DFT results

compound; symmetry; method; calculated energy gap [eV]; measured
PdSBrCl; P-1; r2SCAN+rVV10; 1.41; -
C12H11N3O2; P-1; r2SCAN+rVV10; 2.85; -
CsNbSBr4; C2; HSE06; 2.70; -
Pt3GaB; P21/m; r²SCAN; 0.00; -
α-Rb2Te; Pnma; r2SCAN+rVV10; 2.26; Rb2Te (phase not stated): band gap = 3.3 eV
Ga2Se2S; Cc; HSE06; 2.01; -
K6FeF12; R-3; HSE06; 2.34; -
Mn7(PO4)6; P-1; r2SCAN+U; 0.53; -